Calculated properties

r2SCAN+rVV10 predicts that a sheet of Ni5AsTe2 in I4/mmm, No. 139 (1-layer-thick film) has a formation energy of -0.14 eV per atom.
PBEsol predicts that RuCoGa2 in Fm-3m, No. 225 has a formation energy of -0.33 eV per atom.
LDA gives YGe2NbO6 in Amm2, No. 38 (remark: doubtful: it includes the strain energy of another functional's geometry) a formation energy of -2.51 eV per atom.
rVV10 predicts that Sn3ZnO4 in Amm2 has a formation energy of -1.35 eV per atom.
r2SCAN predicts that Y3ScSb3Te in Amm2, No. 38 has a formation energy of -1.41 eV per atom.
MACE-MPA-0 (machine-learned potential) predicts that RbNaTlBi in R3m has a formation energy of -0.29 eV per atom.
PBEsol gives V5Mo4 in I4/mmm, No. 139 a formation energy of -0.11 eV per atom.
PBEsol predicts that Zr6MoRh in I4/mmm, No. 139 has a formation energy of -0.21 eV per atom.
PBEsol predicts that CdTiTeO6 in P312, No. 149 has a formation energy of -1.78 eV per atom.
PET-MAD-S 1.6 (machine-learned potential) predicts that GeGa2Te4 in I-4 has a formation energy of -0.23 eV per atom.
PET-MAD-S 1.6 (machine-learned potential) gives Ba3Sr4 in I4/mmm a formation energy of 0.00 eV per atom.
r2SCAN gives Mg4NbPd5 in P4/mmm, No. 123 a formation energy of -0.62 eV per atom.
r2SCAN+rVV10 predicts that NbMn4P2 in P42/mnm (remark: doubtful: it includes the strain energy of another functional's geometry) has a formation energy of -0.43 eV per atom.
SevenNet-l3i5 (machine-learned potential) predicts that pyrochlore scandium disilicate in Fd-3m, No. 227 has a formation energy of -3.07 eV per atom.
r2SCAN+D3(BJ) predicts that a sheet of VPtS4 in C2/m, No. 12 (1-layer-thick film) has a formation energy of -0.69 eV per atom.
PET-OMat-S (machine-learned potential) predicts that WPt4Cu3 in I4/mmm has a formation energy of -0.18 eV per atom.
LDA gives CuNiAl4Ru4 in P4/m, No. 83 (remark: doubtful: it includes the strain energy of another functional's geometry) a formation energy of -0.42 eV per atom.
r2SCAN gives ordered Cs1.5K1.5H2F in C2, No. 5 a formation energy of -1.12 eV per atom.
SOGGA gives ordered Cd0.6Hg0.2Zn0.2S in R3m, No. 160 (remark: doubtful: it includes the strain energy of another functional's geometry) a formation energy of -0.51 eV per atom.
r2SCAN gives Ru3RhAl4 in I4/mmm, No. 139 a formation energy of -0.86 eV per atom.
PET-OMat-S+D3(BJ) (machine-learned potential) gives mercuric sulfide (HgS) in Pnma, No. 62 a formation energy of -0.20 eV per atom. Experiment gives HgS (α (cinnabar), P3121) a formation enthalpy of -58.2 kJ/mol (298 K).
r2SCAN+rVV10 predicts that ordered ReSe0.5Te1.5 in P-1, No. 2 (remark: doubtful: it includes the strain energy of another functional's geometry) has a formation energy of -0.20 eV per atom.
PBEsol predicts that Cs2GeBr3Cl2I in Cm, No. 8 has a formation energy of -1.32 eV per atom.
SOGGA predicts that NbVO5 in Pmn21, No. 31 (remark: doubtful: it includes the strain energy of another functional's geometry) has a formation energy of -2.46 eV per atom.
HSE06 gives Y3CoTe in P21/m, No. 11 a formation energy of -0.60 eV per atom.
PBEsol predicts that Cu9AlIn2 in Immm has a formation energy of -0.04 eV per atom.
PBEsol predicts that HfZrCu6 in R-3 has a formation energy of -0.11 eV per atom.
HSE06 predicts that Au5Ag6In3 in P3m1, No. 156 has a formation energy of 0.00 eV per atom.
r2SCAN gives Cu2BSe3 in Cmc21, No. 36 a formation energy of -0.20 eV per atom.
mBEEF predicts that Hf3Ni2Zn9 in Immm, No. 71 (remark: doubtful: it includes the strain energy of another functional's geometry) has a formation energy of -0.25 eV per atom.
BEEF-vdW gives Ba2Ag2Cu2Se3S in Cm a formation energy of -0.91 eV per atom.
SevenNet-l3i5 (machine-learned potential) gives ZrTi2Fe3 in P4/mmm, No. 123 a formation energy of -0.37 eV per atom.